NaLiZnTe2(11-20) [P3m1], 8.8 Å film
functional: r²SCAN+SOC
ionization energy: 5.05 eV

CaOCl, neutral O vacancy in a sheet, 24-atom cell
functional: r2SCAN meta-GGA
ionization energy: 7.82 eV

Ca2VO4 [Pbam], (010) surface, 13.7 Å film
functional: HSE06 hybrid DFT
ionization energy: 4.28 eV

CuSnBiTe3(010) [P2_1/m], 4.2 Å film
functional: DFT-LDA
ionization energy: 5.02 eV